Calculated properties

clean Si0.25Ge0.75(001) (2 × 1), gain peak (mostly the antisymmetric C-H stretch of CH3 bonded to Si) in the infrared difference spectrum (after less before, reacting groups only, field normal to the surface, 20 cm-1 line width) of the step SiH3CH3(g) → SiH2CH3* + H* (at the two atoms of one dimer (bare Si and bare Si)), cell covering 2.5 square nanometres / r2SCAN+rVV10 (remark: the product may have lower forms) / harm. freq.: 3098 cm⁻¹
Si–Si bond rupture in aqueous medium with NH2O⁻ as the etching species (silicon represented by the cluster SiH2F–SiH3), microsolvated by 3 extra waters, 1 mol/L etchant, associative route / LC-ωPBE-D3(BJ)/SMD//B3LYP-D4 (remark: this method missed its lab check; no saddle was found, so a constrained structure stands in for it) / Gibbs free energy of the first transition state (Si-O bond formation) relative to the separated reactants at 25 °C: 29.4 kJ mol⁻¹
Si-O acid hydrolysis of Si(OH)2F-OH by H3O⁺(aq), microsolvated by 3 extra waters, 1 mol/L etchant, associative route / LC-ωPBE-D3(BJ)/SMD//B3LYP-D4 (remark: this method missed its lab check; the change with temperature is unreliable; probably too high, as the hydronium must stay beside the bond) / log10(k_Eyring/s⁻¹) per bond at 80 °C with 1 mol/L etchant: 1.1 / log10(k_Eyring/s⁻¹) per bond at 160 °C with 1 mol/L etchant: 1.3
adsorbate-free W(110), O atom (in C4O4W; bonded to C, and to 2 W of the surface) of the adsorbed product of the step W(CO)5* → W(CO)4* + CO* (earlier: W(CO)6 dissociates at its bond to CO), surface coverage 0.88 nm⁻² / PBEsol ΔSCF on r2SCAN+rVV10 geometries (remark: its lab check passed, but had no case like this; the product may have lower forms) / O 1s BE (vs. EF, one-point calibration to experiment): 531.36 eV
polar orthorhombic (Pca21) ZrO2 with La on 6.25% of the cation sites and compensating vacancies on 1.56% of the O sites, (111) film at +1% biaxial strain, one quasi-random Zr30La2O63 cell, uniform polarization reversal through the tetragonal structure / HSE06 on r2SCAN+rVV10 geometries (remark: not checked against measurements; the tetragonal structure is distorted) / energy barrier for polarization reversal: 39.8 meV per formula unit
bare β-Si3N4(0001), reaction SiH(NMe2)3 → SiH(NMe2)2* + NMe2* (dissociative adsorption), calculated in a cell of 1.50 square nanometers / transition-state theory on r2SCAN+rVV10 (remark: this method missed its lab check on barriers; a higher saddle may lie on the way) / log10(kf/s⁻¹) at 100 °C starting from the adsorbed pre-reaction complex: -3.0 / log10(kf/s⁻¹) at 200 °C starting from the adsorbed pre-reaction complex: 0.5 / log10(kf/s⁻¹) at 300 °C starting from the adsorbed pre-reaction complex: 2.8 / log10(kf/s⁻¹) at 400 °C starting from the adsorbed pre-reaction complex: 4.4
a-In–Ga–Zn–O with cation ratio In:Ga:Zn = 1:1:2, O atom (bonded to 1 In, 1 Ga and 2 Zn; 3.94 Å from the defect) at an O vacancy holding one H (charge +1; as H on metal; the missing O was bonded to 1 In and 2 Zn; nearest metals Zn at 1.9 Å, Zn at 1.9 Å, In at 2.8 Å, Ga at 3.2 Å and Ga at 3.4 Å) / LAK on r2SCAN geometries (remark: such values missed their lab check; a learned potential made the glass) / oxygen-17 quadrupolar coupling C_Q: -2.88 MHz
an extra Co atom in amorphous In2O3, Fermi level at mid-gap / r²SCAN (remark: not checked against measurements; a learned potential made the glass) / thermodynamically stable charge state: 3 e